harmonic transition-state theory on rev-vdW-DF2 predicts that the elementary step RhCl₃* + H* → RhCl₂* + HCl* on Rh(111) (remark: this method missed its lab check on barriers; only an estimate, as no saddle converged) has a log10 of the forward rate constant in s⁻¹ (200 °C, per site at unit coverages) of 0.0, a log10 of the forward rate constant in s⁻¹ (300 °C, per site at unit coverages) of 2.4, a log10 of the forward rate constant in s⁻¹ (400 °C, per site at unit coverages) of 4.1 and a log10 of the backward rate constant in s⁻¹ (300 °C, per site at unit coverages) of 11.7.
transition-state theory on rev-vdW-DF2//r2SCAN+rVV10 predicts that the etch step *AlBr + *Br → AlBr2(g) (the Al is an adatom, and takes Br from the terrace) on Al(111) with 3.6 Br/nm² on the terrace (1.10 nm² supercell) (remark: not checked against measurements; another form of the site takes a further ligand with no barrier; the products lie above the transition state; the saddle may be that of another motion) has a log10 of the rate constant of crossing the barrier in s⁻¹ (from the start of the path, 25 °C) of 11.3, a log10 of the rate constant of crossing the barrier in s⁻¹ (from the start of the path, 250 °C) of 11.7 and a log10 of the rate constant of crossing the barrier in s⁻¹ (from the start of the path, 600 °C) of 11.9.
r2SCAN predicts that a PKA on the Ge sublattice of germanium (Fd$\bar{3}$m) (E$_{PKA}$ = 17.2 eV, single run, coordination 4 Ge, 144-atom box, 0 K, recoil angle ≈3° to [100] and 52° to a PKA-to-neighbor bond vector, impact parameter b = 1.9 Å for Ge 1.5 Å ahead) (remark: not checked against measurements) has a potential energy over the perfect crystal's (at the trajectory's highest frame) of 14.85 eV.
RPBE ΔSCF on r2SCAN+rVV10 geometries gives a surface Ir atom (bonded to 9 Ir, and to C of the adsorbate; 0.1 Å above the adsorbate-free surface's top heavy atom) beside reacted Ru(EtCp)2 (split into C14H17Ru (on Ir) and H (on Ir)) on pristine Ir(111) (adsorbed at an areal density of 0.98/nm²) (remark: its lab check passed, but had no case like this; other products may be lower) a core-level Ir 4f7/2 binding energy (from the Fermi level, calibrated to one measured line) of 60.61 eV and a core-level Ir 4f7/2 binding-energy shift (relative to the substrate's own line) of -0.20 eV.
r2SCAN on r2SCAN+rVV10 geometries predicts that intact adsorbed SiF4 on bare (100) face of TiN (adsorbed at an areal density of 0.86/nm²) has a work function with the adsorbate of 3.31 eV.
HSE06 gives a Si atom (bonded to 4 O at 1.61 to 1.63 Å; 5.2 Å from the defect's centre; 1.4 Å into the amorphous SiO2 from the interface) at interstitial H (charge -1; 0.7 Å into the amorphous SiO2 from the interface) in a stack of SiO$_2$-capped Si$_{0.75}$Ge$_{0.25}$(001) pseudomorphically strained to silicon (remark: one small model of the interface; the alloy is an ordered stand-in) an intrinsic-atomic-orbital (IAO) charge of Si (ground state) of 1.83 e.
ωB97X-D3(BJ) gives gaseous Os(OH)3⁻ (singlet, anion of: trihydroxoosmium) (remark: a ground state's spin is unsure) a Os-O distance (center to ligand) of 1.896 Å and a O-Os-O angle of 120 degrees.
transition-state theory on rev-vdW-DF2//r2SCAN+rVV10 predicts that the reaction [C2F3O2]* + Mo(CO)6 → [C2F3O2]Mo(CO)5* + CO at a full inhibitor layer of CF3COOH (bound by CF3COOH + OH* → C2O2F3* + H2O; 3.6 per nm²) on OH-terminated amorphous Al$_2$O$_3$ (7.2 OH nm⁻²) (10 Pa gas pressure, 1.11 nm² cell) (remark: not checked against measurements; an unconfirmed saddle; one patch of a glass that a learned potential made; the slab has a lower form; with estimated vibrations) has a Arrhenius activation energy of the reaction from the adsorbed state (250 °C) of 1.64 eV, a log10 of the rate constant of the reaction from the adsorbed state in s⁻¹ (250 °C) of -3.0, a log10 of the reverse rate constant in s⁻¹ (250 °C) of 8.7 and a log10 of the reaction probability per collision (250 °C) of -16.1.
PBEsol on r2SCAN+rVV10 geometries gives the 180° domain wall on (11-20) in wurtzite Al0.750In0.250N (the armchair inversion boundary, one random arrangement of 240 sites) (remark: not checked against measurements) a wall energy of 294 mJ/m² and a mean barrier for the wall to move one step, held flat of 267 mJ/m².
r2SCAN on HSE06 geometries gives Al incorporated on the La sublattice ($\mathrm{Al_{La}}$) in A-type lanthanum oxide (charge +1, spin 1/2, about Cs symmetry, nucleus: O with 1 Al at 1.80 Å and 3 La at 2.53 to 2.72 Å, 3.01 Å from the atom with the most spin, mean of 2 alike) a quadrupole coupling eQVzz/h of ¹⁷O of -1.31 MHz and a net spin on the atom (in its Voronoi cell) of 0.049 electrons.
r2SCAN predicts that an O atom (bonded to 1 In and 2 Ga; 3.46 Å from the defect) at interstitial H (charge -1; as H on metal; nearest metals Zn at 1.7 Å, Ga at 1.9 Å, In at 3.0 Å, In at 3.3 Å and Zn at 3.4 Å) in non-crystalline InGaZnO$_4$ (remark: such values missed their lab check; a learned potential made the glass; usually not the lowest form at this charge) has a quadrupole coupling C_Q of ¹⁷O of 4.61 MHz and a field-gradient asymmetry η of 0.58.
harmonic transition-state theory on optB88-vdW//rev-vdW-DF2 predicts that O$_2$* decomposition into 2 O* over O-covered, Si-terminated tetragonal MoSi$_2$(112) (12.1 O/nm² before reaction) (supercell area of 1.24 nm²) (remark: the same calculation in rev-vdW-DF2 missed its lab check on clean surfaces' barriers; the surface itself rearranges; the layer rearranges into a higher form than its reference, and a lower one may exist; the layer has a lower arrangement that the search missed; may include a further rebuilding of the surface; the path may rise further; only an estimate, as no saddle converged) has a log10 of the backward rate constant in s⁻¹ (300 °C, per site at unit coverages) of -21.3.
r2SCAN-D4//ωB97X-D3(BJ) gives the gas-phase dissociative ionization e⁻ + i-C3F7OCH3 → CF3CF(O)CF3 + CH3⁺ + 2 e⁻ (parent molecule: heptafluoroisopropyl methyl ether) a thermochemical threshold energy at 0 K of 13.42 eV.
r2SCAN gives P42/nmc ZrO$_2$ with 6.25 cation% Si layered plane by plane into adjacent cation planes normal to the polar phase's b-axis (unstrained Zr$_{30}$Si$_2$O$_{64}$ supercell) (remark: not checked against measurements) a mean optical permittivity of 4.99.
HSE06 predicts that tetragonal (P42/nmc) ZrO2 with Sr on 9.38% of the cation sites and compensating vacancies on 4.69% of the O sites (stress-free, one quasi-random Zr29Sr3O61 cell) (remark: not checked against measurements; the tetragonal cell is distorted, and is tetragonal only on average; the cell is held, and may deform if free; nearer to cubic than to tetragonal) has a mean optical permittivity of 4.54.
RPBE + Boltzmann transport predicts that ZrNi$_2$Al$_5$ (I4/mmm) (remark: the same calculation in r2SCAN missed its lab check) has an electron mean free path at 295 K, as ρλ over the phonon-limited resistivity (along a) of 11.3 nm, an electron mean free path at 295 K, as ρλ over the phonon-limited resistivity (along c) of 12.4 nm, a current-weighted electron mean free path at 295 K (along a) of 12.9 nm and a current-weighted electron mean free path at 295 K (along c) of 13.4 nm.